Relaxed structures from a DFT study of these cases:
- a C dangling bond (backed by three Si, a C adatom over a second-layer C) with added F near the interface of SiO2 on the polar faces of 4H-SiC (model 2)
- a C dangling bond (backed by three Si, a C adatom over a second-layer C) near the interface of SiO2 on the polar faces of 4H-SiC (model 2)

They can include metastable forms and reference structures, such as a clean host or a free molecule. Learned potentials proposed many of the starting structures, and made any amorphous part.

A periodic cell (C91FH7O62Si119, charge +1, net moment 1 μB), relaxed in HSE06:
280
Lattice="11.0972 0 0 -0.4268 11.089 0 -0.5752 0.4311 25.8088" pbc="T T T"
C 7.066 10.163 0.638
C 1.592 0.622 0.69
C 9.684 1.328 0.667
C 3.689 2.872 0.714
C 8.816 4.268 0.74
C 5.819 5.076 0.701
C 2.785 5.803 0.733
C 4.132 10.966 0.664
C 6.691 2.07 0.775
C 0.7 3.567 0.816
C -0.193 6.513 0.783
C 7.951 7.26 0.778
C 4.952 7.992 0.761
C 1.947 8.737 0.781
C 10.088 9.479 0.781
Si 5.397 3.325 1.335
Si 3.665 9.223 1.324
Si 8.807 10.719 1.307
Si 6.247 0.379 1.374
Si 3.261 1.152 1.353
Si 0.284 1.835 1.359
Si 8.399 2.557 1.359
Si 2.397 4.08 1.394
Si 10.503 4.788 1.413
Si 7.542 5.53 1.355
Si 4.498 6.286 1.357
Si 1.515 7.024 1.394
Si 9.646 7.761 1.388
Si 6.646 8.459 1.379
Si 0.7 9.997 1.354
C 6.246 0.358 3.241
C 3.268 1.114 3.233
C 0.273 1.833 3.245
C 8.391 2.569 3.245
C 5.399 3.331 3.227
C 7.526 5.529 3.246
C 4.525 6.274 3.245
C 3.679 9.25 3.223
C 0.694 9.991 3.242
C 8.785 10.713 3.208
C 2.405 4.062 3.269
C 10.51 4.794 3.284
C 1.542 7.02 3.271
C 9.655 7.756 3.268
C 6.665 8.491 3.256
Si 1.554 0.611 3.881
Si 9.662 1.339 3.871
Si 6.679 2.093 3.869
Si 3.695 2.838 3.883
Si 0.697 3.561 3.896
Si 8.803 4.295 3.888
Si 5.817 5.048 3.874
Si 2.825 5.786 3.893
Si -0.161 6.525 3.897
Si 7.952 7.255 3.881
Si 4.954 8.003 3.868
Si 1.971 8.752 3.873
Si 10.083 9.485 3.865
Si 7.099 10.21 3.874
Si 4.109 10.958 3.874
C 9.665 1.348 5.75
C 6.668 2.095 5.748
C 4.952 8.002 5.745
C 10.087 9.491 5.745
C 7.098 10.227 5.746
C 1.554 0.618 5.762
C 3.687 2.831 5.765
C 0.697 3.565 5.775
C 8.801 4.297 5.764
C 5.812 5.042 5.754
C 2.825 5.782 5.766
C -0.155 6.524 5.769
C 7.951 7.257 5.755
C 1.972 8.752 5.751
C 4.107 10.968 5.75
Si 10.941 0.12 6.397
Si 7.956 0.871 6.377
Si 4.967 1.601 6.399
Si 1.98 2.338 6.41
Si 10.087 3.071 6.404
Si 7.094 3.817 6.402
Si 4.108 4.557 6.406
Si 1.122 5.291 6.412
Si 9.24 6.02 6.388
Si 6.238 6.765 6.378
Si 3.241 7.508 6.382
Si 0.266 8.252 6.393
Si 8.384 8.989 6.372
Si 5.385 9.728 6.372
Si 2.401 10.471 6.398
C 8.384 8.991 8.245
C 5.384 9.728 8.247
C 7.957 0.886 8.252
C 4.968 1.603 8.29
C 1.979 2.339 8.3
C 10.09 3.075 8.295
C 7.094 3.822 8.294
C 4.106 4.559 8.298
C 1.125 5.291 8.304
C 9.252 6.012 8.262
C 6.24 6.764 8.256
C 3.229 7.505 8.255
C 0.265 8.251 8.281
C 2.399 10.473 8.286
C -0.587 11.21 8.288
Si 7.972 7.245 8.837
Si 4.933 7.989 8.844
Si 7.103 10.247 8.828
Si 1.544 0.616 8.925
Si 9.659 1.356 8.921
Si 6.677 2.099 8.923
Si 3.687 2.835 8.931
Si 0.697 3.57 8.936
Si 8.806 4.303 8.925
Si 5.81 5.052 8.927
Si 2.825 5.792 8.936
Si -0.153 6.526 8.925
Si 1.971 8.744 8.909
Si 10.081 9.48 8.906
Si 4.114 10.96 8.901
C 7.981 7.237 10.678
C 4.925 7.977 10.691
C 7.108 10.253 10.668
C 1.54 0.618 10.812
C 9.659 1.353 10.814
C 6.684 2.096 10.818
C 3.688 2.835 10.817
C 0.696 3.575 10.825
C 8.802 4.306 10.816
C 5.806 5.048 10.824
C 2.824 5.797 10.837
C -0.151 6.531 10.82
C 1.979 8.749 10.791
C 10.083 9.476 10.792
C 4.12 10.957 10.781
Si 6.67 8.492 11.121
Si 6.269 0.351 11.396
Si 3.26 1.099 11.42
Si 7.521 5.563 11.412
Si 9.639 7.748 11.419
Si 3.702 9.22 11.396
Si 0.699 9.971 11.432
Si 8.786 10.703 11.397
Si 0.261 1.858 11.469
Si 8.39 2.583 11.482
Si 5.397 3.314 11.472
Si 2.404 4.068 11.471
Si 10.505 4.807 11.455
Si 4.532 6.291 11.466
Si 1.554 7.047 11.476
C 6.669 8.482 12.848
C 6.296 0.323 13.295
C 3.272 1.083 13.298
C 10.492 4.822 13.342
C 7.504 5.595 13.3
C 9.609 7.747 13.344
C 3.746 9.214 13.289
C 0.7 9.968 13.323
C 8.768 10.672 13.287
C 0.248 1.869 13.385
C 8.404 2.585 13.418
C 5.406 3.292 13.393
C 2.41 4.07 13.368
C 4.538 6.301 13.437
C 1.552 7.087 13.392
Si 7.79 7.414 13.827
Si 5.175 8.065 13.834
Si 7.049 10.003 13.803
Si 4.164 10.943 13.837
Si 1.546 0.616 13.912
Si 10.07 9.462 13.872
Si 9.655 1.269 13.998
Si 6.705 2.026 13.984
Si 3.675 2.793 13.958
Si 0.68 3.614 13.998
Si 8.774 4.375 13.967
Si 5.837 5.049 13.952
Si 2.795 5.813 14.031
Si -0.178 6.55 13.957
Si 2.048 8.831 14.008
C 6.658 8.514 15.107
H 1.519 0.612 15.378
O 9.964 9.441 15.5
O 4.276 10.859 15.46
O 9.745 0.92 15.621
O 6.783 1.869 15.608
O 3.599 2.65 15.579
O 0.685 3.887 15.637
O 8.598 4.549 15.601
O 6.006 5.081 15.582
O -0.053 6.426 15.592
O 2.25 9.208 15.638
O 2.498 5.766 15.67
Si 1.008 5.378 16.262
F 6.627 8.535 16.434
Si 7.3 4.847 16.538
Si 3.207 10.233 16.5
Si 9.609 10.646 16.493
Si 3.588 1.995 17.048
O 2.946 0.486 17.138
Si 6.602 2.115 17.196
O 8.347 10.264 17.441
O 7.003 3.628 17.524
O 7.504 6.076 17.539
O -0.234 10.798 17.49
O 5.083 1.853 17.615
O 4.071 9.495 17.636
O 0.843 5.491 17.861
O 2.807 3.043 18.003
O 7.544 1.273 18.163
O 5.695 7.59 18.647
Si 7.94 11.132 18.749
O 0.765 1.802 18.867
Si 6.909 6.592 18.941
Si 4.459 8.574 18.885
Si 0.178 0.349 18.964
O 3.175 7.648 19.134
Si 1.944 2.752 19.336
O 9.746 0.456 19.482
Si 0.559 5.393 19.458
O 8.109 7.431 19.597
O 10.125 5.749 19.877
O -0.493 8.328 19.947
O 7.056 10.422 19.889
O 1.112 3.974 19.951
O 6.435 5.412 19.978
O 0.671 10.623 20.018
O 3.848 5.313 20.26
Si 9.51 7.19 20.319
O 4.74 9.398 20.256
O 5.333 0.852 20.397
O 2.92 2.102 20.44
O 1.418 6.391 20.389
Si 2.986 6.668 20.385
Si 5.702 10.592 20.743
Si 5.247 4.853 20.925
Si 0.189 9.414 20.941
Si 4.345 1.873 21.143
O 5.185 3.256 21.148
O 3.485 7.386 21.742
O 9.18 7.426 21.901
O 1.387 8.86 21.853
O 10.128 9.878 21.983
O 6.041 10.623 22.341
O 5.365 5.449 22.44
O 3.988 1.207 22.589
Si 2.692 8.415 22.672
Si 9.34 8.753 22.816
O 3.539 9.715 23.117
O 8.001 9.39 23.426
Si 7.009 10.644 23.622
Si 3.094 11.174 23.631
O 8.152 0.995 23.79
Si 5.499 4.715 23.858
O 1.489 11.066 23.902
O 7.009 4.198 23.984
O -0.416 1.159 24.104
O 4.581 3.382 24.074
O 2.698 4.944 24.084
O 2.426 7.641 24.066
O 10.213 8.304 24.107
O 1.903 2.498 24.153
O 9.355 3.379 24.22
O 8.95 6.016 24.232
O 0.438 6.019 24.259
Si 1.095 1.169 24.637
Si 9.287 1.81 24.604
Si 3.07 3.481 24.673
Si 8.382 4.586 24.703
Si 1.98 6.232 24.702
Si 10.246 6.832 24.76
O 4.161 0.514 25.077
O 5.223 5.769 25.08
O 6.253 10.391 25.057
H 6.106 2.454 25.492
H 0.121 4.022 25.53
H 7.358 7.713 25.491
H 4.409 8.407 25.476
H 1.342 9.151 25.498
H 9.544 9.857 25.499
